Simulation summary

Task: estimate the MACE-MPA-0 (machine-learned potential) result for MgCd<sub>4</sub>ZnSe<sub>5</sub>S (Pm).
Answer: formation energy per atom -0.74 eV/atom